Simulation summary

ThNiSi(110) [I4_1md, tetragonal] (10.0 Å slab) was studied in DFT (r2SCAN), where its surface energy σ equals 1.60 J/m2. As measured, NbO2 (tetragonal, I41/a) has a density of 5.9 g/cm³ (theoretical density). NbO2 [Cmcm, orthorhombic] was studied in DFT (r2SCAN), where its ρ equals 5.099 g/cm^3, its ⟨d_NN⟩ equals 1.894 Å, its a-axis lattice constant equals 6.141 Å, its b-axis lattice constant equals 9.187 Å and its average distance d_avg from Nb to the 4 nearest atoms equals 1.979 Å. Within r²SCAN+SOC, TiW2(001) [I4/mmm, tetragonal] (9.5 Å slab) is found to have a surface energy σ of 4.62 J/m2. Within DFT (r2SCAN), a (11-20) surface slab of Ca2SF2 (slab thickness of about 10 Å, surface indexed in the ordered cell) is found to have an electron affinity of 1.20 eV. Y2CoZn [Fm-3m, cubic] was studied in DFT-PBEsol, where its bulk modulus B equals 84 GPa. CaBiO2I(100) [I4mm, tetragonal] (4.0 Å slab) was studied in hybrid DFT (HSE06), where its surface energy σ equals 0.41 J/m2. Within WC, MnCo2Pb [Fm-3m] is found to have a total magnetic moment per atom of 1.27 μB per atom. Within rev-vdW-DF2, YFeB [P4/nmm, tetragonal] is found to have a total magnetic moment per atom of 0.25 μB per atom. YB(100) [Cmcm, orthorhombic] (3.5 Å slab) was studied in DFT (LDA) (remark: doubtful: it includes the strain energy of another functional's geometry), where its surface energy σ equals 1.75 J/m2. A neutral As_i center in Sc2AsTe [P6_3/mmc, hexagonal] (vs. pure elements, 32 atoms/cell) was studied in DFT (LDA) (remark: doubtful: it includes the strain energy of another functional's geometry), where its formation energy equals 2.85 eV. Within MACE-MPA-0 (machine-learned potential), a neutral H interstitial in Sr2Ag3In6 [P31m] (33-atom cell, from the pure elements) is found to have a formation energy of 0.30 eV. Within r²SCAN+D3(BJ), a neutral Rh_Au center (site 2 of 2) in YRhAu2 [I-4m2, tetragonal] (32-atom supercell) is found to have a density of states within about 0.4 eV of the Fermi energy of 0.503 states/eV per atom. Mn substituting for Mo (next to 4 Mo and 4 Nb) in Nb2WMo4 [R3m] (1 in 16) was studied in r²SCAN+rVV10, where its density of states within about 0.4 eV of the Fermi energy equals 0.495 states/eV per atom. Within r²SCAN+D3(BJ)-ATM, a neutral V_Zn center (site 2 of 5) in CdZn5SSe5 [Cm, monoclinic] (36-atom supercell) (remark: doubtful: the moment doesn't fit the electron count, so bands are partly filled on this k-mesh) is found to have a total spin moment per cell of 0.963 μB and a largest local magnetic moment (spin contribution) of 0.158 μB. Within hybrid DFT (HSE06), a Mn_Ir center in rutile-type IrO2 (substituted fraction x = 1/8) (remark: doubtful: the run may have ended in a false, metastable or unconverged electronic or spin state) is found to have a spin polarization around the Fermi energy of -23.84 % and a total spin moment per cell of 1.932 μB. Within hybrid DFT (HSE06), a S_O center (site 2 of 2) in BaNi2V2O8 [R-3, rhombohedral] (substituted fraction x = 1/32) is found to have a calculated largest energy gap near the Fermi level of 3.445 eV, a calculated energy separation between the highest filled and lowest empty states of 3.445 eV, a total spin moment per cell of 0.000 μB and a largest local magnetic moment (spin contribution) of 1.734 μB. Within DFT (LDA), ZnInAsTe(11-20) [R3m, rhombohedral] (4.3 Å slab) (remark: doubtful: it includes the strain energy of another functional's geometry) is found to have a surface energy σ of 0.50 J/m2. Within PBEsol+DMFT, a neutral S vacancy in K2MoO3S [C2/m] (28-atom cell) is found to have a largest long-lived d-shell local moment in the paramagnetic state of 0.052 μB and a largest instantaneous d-shell moment m_inst of 1.478 μB. Within SevenNet-0 (machine-learned potential), a Mn_Pt center in L12 Pt3Al (substituted fraction x = 1/24) is found to have a substitution energy of -0.01 eV. A La_W center in WAl5 [P6_322, hexagonal] (substituted fraction x = 1/8) was studied in DFT (r2SCAN), where its density of states within about 0.4 eV of the Fermi energy equals 0.285 states/eV per atom. The (010) surface of MoPd5 [Cmmm] (11.6 Å film) was studied in PET-MAD-S 1.6 (machine-learned potential), where its surface energy σ equals 1.48 J/m2. Within DFT-PBEsol, the (110) surface of Ba2AuP [Fm-3m] (8.3 Å film) is found to have a surface energy σ of 0.57 J/m2. Within DFT-PBEsol, ErTlSe2(11-20) [R-3m, rhombohedral] (4.1 Å slab) is found to have a ⟨d_NN⟩ of 2.780 Å, a slab thickness d between the centres of the outermost atoms of 2.152 Å and a minimum atomic pair distance r_min of 2.694 Å. Within DFT (r2SCAN), Zn2CdS3(110) [Cmc2_1, orthorhombic] (5.8 Å slab) is found to have an ionisation energy of 6.26 eV.